First-principles data

With HSE06 hybrid DFT, we obtain for the (100) surface of W4Cr5 (I4/mmm) (8.9 Å film) (remark: doubtful: it includes the strain energy of another functional's geometry) a surface energy of 3.94 J/m². Calculations on the (010) surface of K2SrZn2S4 (C2/m) (8.0 Å film) with vdW-DF3-opt1 (remark: doubtful: it includes the strain energy of another functional's geometry) yield a surface energy of 0.66 J/m². With r2SCAN meta-GGA, we obtain for the (1 1 0) facet of V5MnFe4 intermetallic (P4/mmm, no. 123) (8.0-Å-thick slab) (remark: doubtful) a surface energy of 2.37 J/m². With r2SCAN meta-GGA, we obtain for the (10-10) facet of hafnium iridium aluminum silicide (Hf3IrAl3Si2) (P-62m, no. 189) (17.0-Å-thick slab) a surface energy of 1.58 J/m². Calculations on the (100) surface of Ag5F4Br (I4/m) (11.7 Å film) with WC yield a surface energy of 0.39 J/m². Calculations on the (10-10) facet of magnesium palladium aluminum germanide (Mg3PdAl3Ge2) (P-62m, no. 189) (17.5-Å-thick slab) with r2SCAN+rVV10 (remark: doubtful: it includes the strain energy of another functional's geometry) yield a surface energy of 1.10 J/m². Calculations on the (10-11) facet of Ta2W2Mo intermetallic (R-3m, no. 166) (11.3-Å-thick slab) with DFT (PBEsol) yield a surface energy of 3.79 J/m². With SevenNet-l3i5 (machine-learned potential), we obtain for the (10-10) facet of BaAu5 intermetallic (P6/mmm, no. 191) (12.0-Å-thick slab) a surface energy of 0.60 J/m². Calculations on the (0001) facet of MoPd2 intermetallic (R-3m, no. 166) (6.7-Å-thick slab) with DFT (PBEsol) yield a surface energy of 1.37 J/m². With DFT (PBEsol), we obtain for the (010) surface of PtGeTe (Pca21) (12.6 Å film) a surface energy of 0.71 J/m². With r2SCAN meta-GGA, we obtain for the (1 0 0) facet of Y2Pd2Au intermetallic (P4/mbm, no. 127) (3.7-Å-thick slab) a surface energy of 1.37 J/m². With HSE06 hybrid DFT, we obtain for the (1 0 0) facet of magnesium lanthanum tin germanide (Mg2LaSnGe) (I4mm, no. 107) (6.6-Å-thick slab) (remark: doubtful: it includes the strain energy of another functional's geometry) a surface energy of 1.08 J/m².